DFT results

| Compound | System | Theory | Remark | Energetically favoured defect charge with the Fermi level at the VB edge of bixbyite-type In2O3 [e] | Energetically favored defect charge for a Fermi energy at the bottom of the bixbyite In2O3 conduction band [e] |
|---|---|---|---|---|---|
| oxygen vacancy after addition of 2 H in the near-interface region of Al2O3 (amorphous) on In2O3(001) (bixbyite) | 2.4 Å into the bixbyite In2O3 from interface 1 | r2SCAN | one site in one model; shallow levels aren't counted; the passivant doesn't stay bonded at the defect; a nearby site is lower; a lower state of another sort isn't counted; its depth differs with its charge | 4 | 2 |